[vdW-DF-cx] CuInSn (space group R-3m): density of states within about 0.2 eV of the Fermi level = 0.378 states/eV per atom
[HSE06] monoclinic BiLa3O3 (space group C2/m): lattice constant a = 13.91 Å, lattice constant b = 4.142 Å, lattice constant c = 12.39 Å, β of the conventional cell = 118.7 °
[HSE06] trigonal BaGa2Pt2Sr(11-20) surface (space group P-3m1), film 6.5 angstroms in thickness: work function = 2.9 eV
[r2SCAN] triclinic Al4W (space group P1), copper incorporated on the aluminum sublattice (site 5 of 7), 1/24 substitution: density of states within about 0.4 eV of the Fermi level = 0.308 states/eV per atom
[r2SCAN] cubic Ba2IrO6Zn (space group Fm-3m) (remark: not the ground state): largest spin moment on one atom = 1.313 μB
[BEEF-vdW] In7Sn3 (space group P63mc), Pb substituting for In (6-fold site), 1 in 28 (remark: doubtful: it includes the strain energy of another functional's geometry): substitution energy = 0.1 eV
[r2SCAN+rVV10] TlCdCrCl6 (space group P312), (11-20) surface, 13.0 Å film: electron affinity = 5.4 eV
[HSE06] orthorhombic Al8CuTi2W (space group Amm2), iron incorporated on the aluminum sublattice (next to 8 Al, 1 Cu, 2 Ti and 1 W), 1/24 substitution: substitution energy = -0.1 eV